DFT results

compound, symmetry, case, functional, result
TeSe2, C2, -, "AMSET without the carriers' screening of phonons (r2SCAN's bands fitted to HSE06's, with spin-orbit coupling)", "p-type Seebeck coefficient S (10¹⁹ cm⁻³, 300 K, AMSET) 307 uV/K; inverse hole lifetime due to polar phonons in the impurity-free crystal at 300 K 21.5 per ps"
ScGe2, Cmcm, (101) facet, DFT (r2SCAN), work function Φ 4.03 eV
Hf2Nb2C3, C2/m, -, DFT (r2SCAN), "plasma energy ħω_p (r2SCAN) 3.80 eV; electrical resistivity of a square nanowire 8 nm wide at 300 K (r2SCAN) 30.2 μΩ·cm; ρ_ph(77 K) from Ziman's formula with r2SCAN 2.09 μΩ·cm; Drude relaxation time at 300 K (r2SCAN) 16.3 fs; phonon-limited temperature coefficient of resistivity α (r2SCAN, 300 K) 0.448 % per K; maximum-to-minimum directional resistivity ratio 2.08"
K2Cd2Si2O7, P-31m, -, PBE0, net spin moment 0.00 Bohr magnetons per atom